DFT results

Formula & Space group & Case & Method & Remark & Theoretical energy band gap [eV] & expt. \\
\hline
Al5AsSb4 & R3m & +2% uniaxial strain along [1-100] & HSE06 & - & 0.98 & - \\
orthorhombic Sn2PbSiO8 & Cmmm, no. 65 & - & DD-RSH-CAM+SOC & - & 3.18 & - \\
tetragonal strontium silver oxide Sr2AgO4 & I4/mmm, no. 139 & - & PBEsol & - & 0.00 & - \\
hexagonal titanium nickel silicide TiNi6Si4 & P-6m2, no. 187 & - & HSE12s & - & 0.00 & - \\
tetragonal AgAu intermetallic & P4/nmm, no. 129 & - & HSE03+SOC & - & 0.00 & - \\
cubic LiMgZrAu intermetallic & F-43m, no. 216 & - & PBEsol & - & 0.30 & - \\
tetragonal hafnium silicide Hf3Si2 & P4/mbm, no. 127 & -1% biaxial strain in the (001) plane & r2SCAN & - & 0.00 & - \\
rhombohedral SnSiO3 & R-3, no. 148 & on the lattice of ZnSiO3 & HSE06 & doubtful: a control may not isolate what it is meant to, or may not be quite as described & 1.39 & - \\
hexagonal CoCN2 & P6_3/mmc, no. 194 & -3% biaxial strain in the (0001) plane & HSE06 & - & 0.00 & - \\
Cd3Au3Ag2 & C2/m & - & r2SCAN & - & 0.00 & - \\
tetragonal LaY4Cu intermetallic & P4/mmm, no. 123 & on the lattice of LaY4Ag & PBEsol & - & 0.00 & - \\
monoclinic lutetium tantalum selenide LuTaSe4 & P2/c, no. 13 & - & DD-RSH-CAM & - & 1.12 & - \\
tetragonal titanium tantalum antimonide Ti2TaSb & P4/mmm, no. 123 & on the lattice of Ti2TaBi & PBEsol & - & 0.00 & - \\
rhombohedral Al5P2As2Bi & R3m, no. 160 & -1% biaxial strain in the (0001) plane & r2SCAN & - & 0.00 & - \\
rhombohedral Ta2Co3Cu intermetallic & R-3m, no. 166 & - & HSE06 & - & 0.00 & - \\
chalcopyrite AgAlS2 & - & -2% uniaxial strain along [001] & MN15-L & - & 2.83 & unstrained AgAlS2 (chalcopyrite, I-42d): band gap 3.13 eV \\
Bi2WO6 & Aea2 & - & TASK & - & 2.91 & - \\
tetragonal BaRhIrGa2 intermetallic & I-4m2, no. 119 & - & HSE06 & - & 0.00 & - \\
epsilon-Co3N & - & -0.75% biaxial strain in the (11-20) plane & HSE06 & - & 0.00 & - \\
cubic magnesium zinc nitride Mg3ZnN & Pm-3m, no. 221 & - & mBEEF & - & 0.00 & - \\
monoclinic cesium chloride CsCl2 & C2/m, no. 12 & - & evGW0@r2SCAN & - & 5.26 & - \\
Ag2TiSe3 & Imm2 & on the lattice of Ag2SnSe3 & HSE06 & - & 1.72 & - \\
MgLa3Y2 & P4/mmm & - & vdW-DF-cx & - & 0.00 & - \\
cubic Ca3PBr3 & Pm-3m, no. 221 & - & DD-r2SCANH & - & 3.17 & - \\